Calculations on Chevrel Mo$_{6}$LiS$_{8}$ (r2SCAN structure) with PBEsol + Boltzmann transport with a constant mean free path (remark: the same calculation in r2SCAN missed its lab check) yield an ordinary weak-field Hall coefficient at 295 K (negative if electron-like) (field along a) of 1.34 ×10⁻¹⁰ m³/C, an ordinary weak-field Hall coefficient at 295 K (negative if electron-like) (field along c) of 0.374 ×10⁻¹⁰ m³/C and an ordinary weak-field Hall coefficient at 295 K (negative if electron-like) (averaged over directions) of 1.02 ×10⁻¹⁰ m³/C. Calculations on MgCd [Pmma] (axes b < a < c) with PBEsol + Boltzmann transport with electron-phonon scattering (remark: the same calculation in r2SCAN missed its lab check on Hall coefficients for a constant mean free path) yield an ordinary weak-field Hall coefficient at 295 K (negative if electron-like) (field along a) of 0.610 ×10⁻¹⁰ m³/C, an ordinary weak-field Hall coefficient at 295 K (negative if electron-like) (field along b) of 0.319 ×10⁻¹⁰ m³/C, an ordinary weak-field Hall coefficient at 295 K (negative if electron-like) (field along c) of 1.33 ×10⁻¹⁰ m³/C, an ordinary weak-field Hall coefficient at 295 K (negative if electron-like) (averaged over directions) of 0.753 ×10⁻¹⁰ m³/C and a phonon-limited Hall mobility at 295 K (from the means over directions) of 12 cm²/(V s).